ion-pair production in the gas phase (e + CHF₂CHF → CHF₂CF⁺ + H⁻ + e), parent molecule: 1,2,2-trifluoroethyl radical by r2SCAN-D4//ωB97X-D3(BJ) (remark: not checked against measurements) → reaction threshold energy from thermochemistry at 0 K 13.34 eV
a-SiO₂ with an OH site density of 4.1 sites/nm², reaction [C4H9O3P]H* + HfCl4 → [C4H9O3P]HfCl3* + HCl at a full inhibitor layer of butylphosphonic acid (bound by BuPO3H2 + OH* → PC4H10O3* + H2O; 3.4 per nm²), A = 1.45 nm² per cell by rev-vdW-DF2//r2SCAN+rVV10 (remark: not checked against measurements; a chelated product may be lower; one patch of a glass that a learned potential made; the slab has a lower form) → energy change of reaction from isolated reactants to adsorbed products -0.91 eV
(101̄0)-cut slab of B4 (wurtzite, P63mc) AlN with 6 cationic layers and vacuum on both sides, 2 by 1 cell, each surface having taken up 2 H₂O for every 31 Å² by PBEsol on r2SCAN+rVV10 geometries (remark: the same calculation in r2SCAN+rVV10 missed its lab check) → surface energy per unit area (mean of both faces, relative to the crystal and free H2O at 0 K) -0.9 J/m², adsorption energy per H₂O relative to the bare film (negative if favorable) -3.099 eV
Si_C near the 4H-SiC(112̄0)/SiO₂ interface, 0.3 Å into the 4H-SiC from interface 2, at a site bonded to 1 O + 3 Si, Fermi level at the VBM of 4H-SiC, against Si and graphite by HISS (remark: one site in one model; includes a wider rearrangement of the stack; not checked against measurements) → formation energy, charge state -2 8.80 eV
reaction Al(dmap)I* → Al(dmap)* + I* on Al-terminated θ-CuAl2(001), dmap: 1-dimethylamino-2-propoxide by harmonic transition-state theory on RPBE//rev-vdW-DF2 (remark: a lower minimum than the products' lies just after the saddle) → log10 of the reverse reaction rate per site in s⁻¹ at unit coverages and 300 °C 11.4
reaction TiCl* → Ti* + Cl* on Si/Ti-terminated C54-TiSi2(131) (axes a < b < c) by rev-vdW-DF2 (remark: this method puts whole depositions too far uphill) → reaction energy with each species adsorbed separately 0.63 eV
amorphous WO₃ with 4.1 OH/nm² (model of the native oxide on W), reaction HfCp(NMe2)3 → Hf(C5H5)(NMe2)2* + NMe2* (HfCp(NMe2)3 = (cyclopentadienyl)tris(dimethylamido)hafnium), A = 1.46 nm² per cell by r2SCAN+rVV10 (remark: one patch of a glass that a learned potential made) → Hf–O separation at the saddle point for the bond that forms 2.09 Å, N–W separation at the saddle point for the bond that forms 2.09 Å, dTS(Hf–N) of the bond cleaved in the reaction 2.75 Å, lower bound on the saddle-point imaginary frequency 61 cm-1
clean W(110) surface, reaction toluidine → C7H8N* + H* (by C-H scission; toluidine = p-toluidine), A = 1.13 nm² per cell by r2SCAN+rVV10 → q_Bader of the reacting C atom at the transition state -0.11 e, q_Bader of the reacting H atom at the transition state -0.17 e
gaseous MeNO2, name: nitromethane by ωB97M-V//ωB97X-D3(BJ) → O(2p) character of the hole left by vertical ionisation 91 %, C(2p) character of the hole left by vertical ionisation 5 %, r_rms (ionized orbital, vertical ionization) 1.2 Å
polar orthorhombic (Pca21) Hf0.75Zr0.25O2 with uncompensated vacancies on 1.56% of the O sites, stress-free, one quasi-random Hf24Zr8O63 cell, uniform polarization reversal with the polar and spacer layers swapping roles by PBEsol (remark: the same calculation in r2SCAN+rVV10 missed its lab check; another path to the same state is lower; real films switch at far lower fields) → intrinsic Ec from the steepest slope of the path (forward) 17.3 MV/cm, backward intrinsic coercive field (maximum-slope estimate from the switching path) 16.4 MV/cm
Mo (Im-3m), free-standing 0.44 nm diameter [100] nanowire, 3 atoms per repeat, 300 K, current along the wire by r2SCAN (remark: not checked against measurements; partly reconstructed from the ideal cut; magnetic here, unlike the bulk, perhaps spuriously; very sensitive to the Fermi level) → G_ball 1.06 G₀, Sharvin conductance per unit area 0.550 ×10¹⁵ S/m², (G_bal/A)/(G_bal/A)_bulk 0.447, relative conductivity σ/σ_bulk (constant-τ approximation, same τ for both) 0.252, ratio of majority-spin to total ballistic conductance 53 %
orthorhombic IrSi (Pnma), Vac(Ir) defect by RPBE (remark: the same calculation in r2SCAN missed its lab check on diffusion in compounds; the perfect crystal would probably distort at 0 K; a lower path may exist; the crystal distorts easily, so it may depend on the cell; may not be converged with the cell's size) → diffusion activation energy Q along the a axis, defect formation plus migration, stoichiometric composition at 300 °C 4.33 eV, Qb (formation plus migration), stoichiometric composition at 300 °C 4.38 eV, activation enthalpy for diffusion parallel to c, ΔHf + ΔHm, at stoichiometry and 300 °C 4.49 eV